DFT results

Formula, Theory, Remark, log10 of an upper bound on the high-pressure rate constant in s⁻¹ at 200 °C, log10 of an upper bound on the high-pressure rate constant in s⁻¹ at 300 °C, log10 of an upper bound on the high-pressure rate constant in s⁻¹ at 400 °C
gas-phase reaction [Ga(vinyl)Cl2]2 → 2 Ga(vinyl)Cl2, a collision-limit estimate on PBE0-D3(BJ), not checked against measurements, 9.0, 10.8, 12.1